Within HSE06 hybrid DFT, Cu on Ti's site in anatase TiO2 in I41/amd (charge +2, spin 5/2, about Cs symmetry, nucleus: Cu with 6 O at 1.93 to 2.01 Å, part of the defect and with the most spin) (remark: transition-metal guests' couplings missed their lab check; a lower, rearranged state exists; much of the isotropic part may be the PAW potential's error; the orbital term is left out, and may be large) is found to have a principal ⁶³Cu hyperfine value (smallest in size) of -139 MHz, a principal ⁶³Cu hyperfine value (middle in size) of -141 MHz, a principal ⁶³Cu hyperfine value (largest in size) of -147 MHz and a core-polarization part of the isotropic ⁶³Cu hyperfine coupling of -66.6 MHz.
The point defect Cu(In) in c-In₂O₃ (charge +1, spin 3/2, on the In site with 6 O at a mean 2.18 Å, about C1 symmetry, nucleus: Cu with 6 O at 1.99 to 2.08 Å, part of the defect and with the most spin) was studied in HSE06 hybrid DFT (remark: transition-metal guests' couplings missed their lab check; the ground state is unsure; much of the isotropic part may be the PAW potential's error; the orbital term is left out, and may be large), where its principal ⁶³Cu hyperfine value (smallest in size) equals -195 MHz, its principal ⁶³Cu hyperfine value (middle in size) equals -208 MHz, its principal ⁶³Cu hyperfine value (largest in size) equals -246 MHz and its core-polarization part of the isotropic ⁶³Cu hyperfine coupling equals -107 MHz.
Within HSE06 hybrid DFT, the point defect Cu(C) in diamond (C) (charge -1, spin 1, about C2v symmetry, nucleus: Cu with 8 C at 1.76 to 2.49 Å, part of the defect and with the most spin) (remark: transition-metal guests' couplings missed their lab check; much of the isotropic part may be the PAW potential's error; the orbital term is left out, and may be large) is found to have a principal ⁶³Cu hyperfine value (smallest in size) of -18.4 MHz, a principal ⁶³Cu hyperfine value (middle in size) of -96.6 MHz, a principal ⁶³Cu hyperfine value (largest in size) of -220 MHz and a core-polarization part of the isotropic ⁶³Cu hyperfine coupling of -50.7 MHz.